## cubic InCo2Mn (Fm-3m, cubic), on the lattice of MnCo2Al
HSE06 results
electronic density of states near the Fermi level (within about 0.2 eV): 0.347 states/eV per atom
spin polarization near the Fermi level: -30.82 %
largest local magnetic moment (spin contribution): 3.953 μ_B

## monoclinic ordered Hf0.5Zr0.5SnS4 (C2/m, monoclinic)
HSE06 results
remark: doubtful: it includes the strain energy of another functional's geometry
formation energy: -1.01 eV per atom

## rhombohedral TlSbF6 (R-3, rhombohedral), on the lattice of TlUF6
HSE06 results
computed electronic band gap: 5.58 eV

## Pt3AgCu4In4 (P3m1)
PBEsol results
formation energy: -0.13 eV per atom